{"compound": "amorphous SiO2 with 4.1 OH/nm²", "system": "reaction O-H* + O-Zr(C5H5)(NMe2)2* → (O)2Zr(C5H5)(NMe2)* + HNMe2 (later ligand exchange; following O-H* + ZrCp(NMe2)3 → O-Zr(C5H5)(NMe2)2* + HNMe2; the grafted Zr is bonded to one O of the surface), 1.45 nm² surface cell", "method": "transition-state theory on RPBE//r2SCAN+rVV10", "remark": "r2SCAN+rVV10 missed its lab check on barriers; one patch of a glass that a learned potential made", "log10 of the rate coefficient for crossing the barrier, in s⁻¹, at 100 °C": 7.2, "log10 of the rate coefficient for crossing the barrier, in s⁻¹, at 200 °C": 8.4, "log10 of the rate coefficient for crossing the barrier, in s⁻¹, at 300 °C": 9.2, "log10 of the rate coefficient for crossing the barrier, in s⁻¹, at 400 °C": 9.7}
{"compound": "H-covered Si(001)-2×1, strained by +3.0% in its plane", "system": "reaction Ge2H6(g) + H* → GeH3* + GeH4(g) (exchange with a surface group; the molecule's Ge atom gives one of its own H atoms to the leaving group, and takes the surface's) at a surface Si atom, 2.51 nm² cell", "method": "transition-state theory on ωB97M-V//r2SCAN+rVV10", "remark": "not checked against measurements", "log₁₀ of the first-order rate constant for reaction from the adsorbed state, in s⁻¹, at 800 °C": 5.3, "log₁₀ of the first-order rate constant for reaction from the adsorbed state, in s⁻¹, at 1000 °C": 6.7}
{"compound": "H:Si0.5Ge0.5(100)-2×1 (two H per dimer, one on each atom)", "system": "reaction Si-H* + GaMe3 → Si-GaMe2* + CH4 (ligand exchange on a hydrogen-ended surface), 1.22 nm² surface cell", "method": "transition-state theory on r2SCAN+rVV10", "remark": "not checked against measurements; one random arrangement of the alloy", "log₁₀ of the first-order rate constant for reaction from the adsorbed state, in s⁻¹, at 300 °C": 3.2, "log₁₀ of the first-order rate constant for reaction from the adsorbed state, in s⁻¹, at 400 °C": 4.5}